Computed values

According to HSE12s, Ti3Bi2Sb in #63 has a D(E) averaged from about 0.4 eV below to about 0.4 eV above E_F of 0.521 states/eV per atom.
According to DFT (PBEsol), La2AsN in P4/mmm (+2.4% uniaxial strain along [110], other dimensions held) has a strain energy per atom of 7.292 meV atom⁻¹ and a uniaxial stress (+ tensile, − compressive) of 3.978 GPa.
At the HSE06 hybrid DFT level, Ti4Co3IrBi4 in #215 shows a calculated density of 10.60 g/cm³, an avg. NN distance r_NN of 2.590 Å, an a-axis length of 6.025 Å and a mean distance between the bismuth site and the 10 closest atoms of 2.852 Å.
According to HSE06 hybrid DFT, MgCdSSe in #160 (uniaxially strained by +0.75% along [0001]) has a calculated minimum direct band gap of 2.158 eV, a strain energy per atom of 0.313 meV atom⁻¹ and a uniaxial stress (+ tensile, − compressive) of 0.521 GPa.
At the HSE06 hybrid DFT level, Sr2CdBi2 in Cmc21 (remark: doubtful: it includes the strain energy of another functional's geometry) shows an E_form of -0.84 eV/atom.
According to DFT (PBEsol), YAgSe2 in #113 (remark: doubtful) has an average high-frequency dielectric constant of 9.599 and a static refractive index n(0) averaged over directions of 3.098.
According to DFT-LDA, MoVS4 in R3m (remark: doubtful: the smearing may have much effect on the result) has a max. atomic spin moment m_s of 0.000 Bohr magnetons.
At the SCAN level, Pd2NiGa in #123 shows a D(E) averaged from about 0.2 eV below to about 0.2 eV above E_F of 0.619 states/eV per atom, a Fermi-surface average of v_F of 3.228 10⁵ m/s, a spin polarisation of the electronic states near the Fermi level of -66.76 % and a max. atomic spin moment m_s of 0.671 Bohr magnetons.
At the DFT-LDA level, Cu5Co7 in P3m1 shows a D(E) averaged from about 0.4 eV below to about 0.4 eV above E_F of 0.960 states/eV per atom, a spin polarisation of the electronic states near the Fermi level of -45.54 % and a max. atomic spin moment m_s of 1.540 Bohr magnetons.
According to MACE-MPA-0 (machine-learned potential), CaZrN2O8 in #147 has a c11 of 50.53 GPa, a c12 of 84.63 GPa, a c13 of 44.43 GPa, a c33 of 93.04 GPa and a c44 of -26.42 GPa.
According to r2SCAN-L, InGaAlN3 in #107 has a hole effective mass m_h* harmonically averaged over directions of 0.749 m_0.
According to DFT (PBEsol), AlSbO4 in #63 has an average volume per atom of 11.6 Å^3/atom.
At the MACE-MPA-0 (machine-learned potential) level, PtNi2Si6 in #139 shows a lowest optical phonon frequency at Γ (imaginary shown as negative) of 43.85 cm^-1.
At the MGGAC level, RbAuF6 in #166 shows a hole effective mass m_h* harmonically averaged over directions of 4.335 m_0.
According to r2SCAN meta-GGA, InGa4N2As3 in #160 has an average volume per atom of 19.0 Å^3/atom.
According to rMS-RPBEl, NiZrO3 in #148 has a net spin moment of 0.40 μB/atom.
At the r2SCAN+D3(BJ) level, InAlSe3 in Cmc21 (+1.5% biaxial strain in the (010) plane) shows an average volume per atom of 26.1 Å^3/atom.
At the r2SCAN meta-GGA level, Ag2YGaGeO6 in #5 shows a calculated density of 5.801 g/cm³, an avg. NN distance r_NN of 1.987 Å, an a-axis length of 5.350 Å, a lattice parameter b of 9.326 Å, a unit-cell parameter c of 6.309 Å and a cell angle beta (conventional cell) of 99.11 °.
According to HSE06 hybrid DFT, Hf2ZrSe5Te in #156 (remark: doubtful: it includes the strain energy of another functional's geometry) has an E_form of -1.45 eV/atom.
According to DFT (PBEsol), Sc6AsP4Bi in #12 (lattice fixed to that of Y6AsP4Bi) has a D(E) averaged from about 0.4 eV below to about 0.4 eV above E_F of 0.210 states/eV per atom.
At the DFT (PBEsol) level, TiMnIrNi in #131 (remark: doubtful: it relaxed to a cell whose proportions differ from the given one's by over 8%) shows an E_form of -0.46 eV/atom.
At the r2SCAN+rVV10 level, Ba2SbGeAs in P21/m (on the lattice of Ba2SbSnAs) (remark: doubtful) shows a D(E) averaged from about 0.2 eV below to about 0.2 eV above E_F of 0.092 states/eV per atom.
According to r2SCAN meta-GGA, Zr2PbP in P63/mmc (-1% biaxial strain in the (10-10) plane) has a unit-cell parameter c of 14.47 Å, a calculated density of 8.034 g/cm³, an avg. NN distance r_NN of 2.692 Å, a shortest Pb–X distance (X in the first shell) of 3.092 Å, a longest Pb bond length in the first coordination shell of 3.094 Å and a strain component in the direction normal to (10-10) of 1.497 %.
According to evGW0@r2SCAN, ZnTiF6 in Fm-3m (remark: doubtful: the step to a band edge, which was taken from another method's bands, may not hold here) has a calculated VBM–CBM gap of 9.97 eV.
At the r2SCAN meta-GGA level, NdPt2Zn3 in #191 shows an average volume per atom of 17.7 Å^3/atom.
At the LAK level, sinoite (Si2N2O) shows a calculated VBM–CBM gap of 5.59 eV.
At the HSE06 hybrid DFT level, Au3Ag4Cu2In3 in #156 shows a calculated VBM–CBM gap of 0.00 eV.
At the rev-vdW-DF2 level, uzonite (As4S5) shows a calculated minimum direct band gap of 1.682 eV.
According to PET-OMat-S (machine-learned potential), TiCo6Al6 in #71 has a bulk modulus K of 141 GPa.
At the DFT (PBEsol) level, Sc2Se2Te in #71 (+1% (001) biaxial strain) shows an average volume per atom of 26.1 Å^3/atom.
At the LDA (VWN) level, Hf4NbFe5 in #123 (magnetic ordering: ferromagnetic) shows a net spin moment of 0.08 μB/atom.
At the HSE06 hybrid DFT level, Ga4B3P7 in R3 (on the lattice of Ga4B3As7) shows a calculated VBM–CBM gap of 2.15 eV.